Calculated properties

Within r2SCAN+rVV10, Ba2InTiTe5 (space group Cmc2_1, no. 36) is found to have an a-axis hole effective mass of 1.3 m0 and a hole eff. mass (c direction) of 47 m0. Within r2SCAN+rVV10, MgZn3Te4 (space group I-42m) is found to have an elastic constant C11 of 66.0 GPa, an elastic constant C12 of 39.3 GPa, an elastic constant C13 of 39.5 GPa, an elastic constant C33 of 65.7 GPa, an elastic constant C44 of 28.2 GPa and an elastic constant C66 of 28.2 GPa. Cu2CdF8 (space group I422, no. 97) was studied in r²SCAN, where its hole effective mass mh* in the (001) plane equals 8.0 m0 and its hole eff. mass (c direction) equals 28 m0. Within r2SCAN+rVV10, C24H38N6O4P2PdS4 (space group P-1) is found to have a ΔEf of -0.24 eV/atom.